compound  symmetry  case  functional  result
Sr-Cu-Ga compound SrCu$_2$Ga  R$\bar{3}$m, rhombohedral  -  DFT (PBEsol)  room-temperature resistivity 13.7 μΩ-cm
Sc2AgAl  P4/mmm  on the lattice of Sc2CuAl  DFT (r2SCAN)  density of states within about 0.2 eV of the Fermi energy 0.569 states/eV per atom; Fermi velocity averaged over the Fermi surface 3.681 10⁵ m/s; orientationally averaged unscreened plasma frequency 4.011 eV; Drude ħω_p (ab-plane component) 3.888 eV; c-axis Drude plasma frequency 4.245 eV; orientation-averaged ρλ product 14.73 10⁻¹⁶ Ω m²
Li2PbGeS3Se  Cm  -1% biaxial strain in the (010) plane  TASK  calculated energy gap 3.03 eV
TiPtS$_3$Se  P3m1, trigonal  -  DFT-LDA  formation enthalpy -0.93 eV per atom